According to optB86b-vdW, the (100) AlTaY surface (space group P4/nmm) (10.1 Å thick film) (remark: doubtful: it includes the strain energy of another functional's geometry) has a specific surface energy of 1.8 J m⁻². According to r2SCAN, Mg3CdPdPtCu6 (space group R3m) has a theoretical band-gap energy of 0.0 eV. At the MS0 level, the (100) La2SrS2F4 surface (space group I4/mmm) (8.0 Å thick film) shows a VBM depth below vacuum of 5.2 eV. At the r2SCAN level, neutral indium on the antimony site (site 4 of 4) in AlIn5As2Sb4 (space group Pmm2) (24-atom supercell) shows a D(E) averaged from about 0.4 eV below to about 0.4 eV above E_F of 0.386 states/eV per atom. At the PBEsol level, a neutral nitrogen vacancy (site 1 of 3) in Ti6N5 (space group C2/m) (33-atom supercell) shows a D(E) averaged from about 0.4 eV below to about 0.4 eV above E_F of 0.420 states/eV per atom. According to r2SCAN, a zirconium-for-niobium substitution (8-fold site) in InRu4Nb3 (space group R-3m) (1-in-12 replacement) has a ΔE_sub of -0.9 eV. According to r2SCAN+D4+SOC, a chlorine-for-sulfur substitution (site 2 of 2) in GaIn7Se6S2 (space group Pm) (1-in-4 replacement) (remark: doubtful: it includes the strain energy of another functional's geometry) has a ΔE_sub of 0.7 eV. At the r2SCAN+rVV10 level, V substituting for W (next to 6 S) in WMoS2Se2 (space group P-6m2) (1 in 6) shows a ΔE_sub of -0.4 eV. According to PBEsol, Au substituting for Ca in Ca2Ta2O7 (space group Fd-3m) (1 in 8) has a total magnetization of the cell of 0.999 μB and a maximum local spin moment of 0.478 μB. According to SCAN+rVV10, a neutral lithium vacancy in BaLi2As2 (space group I4/mmm) (relative to the pure elements, supercell of 45 atoms) (remark: doubtful: it includes the strain energy of another functional's geometry) has an E_form of 1.6 eV. At the r2SCAN+rVV10 level, the (110) Al5Ni4Nb surface (space group P4/mmm) (8.1 Å thick film) shows a D(E) averaged from about 0.2 eV below to about 0.2 eV above E_F of 0.567 states/eV per atom. At the WC level, a sulfur-for-fluorine substitution in GaTlK2F6 (space group R-3) (1-in-18 replacement) shows a theoretical max. energy gap near E_F of 3.322 eV and a theoretical electronic gap between occupied and empty levels of 0.211 eV.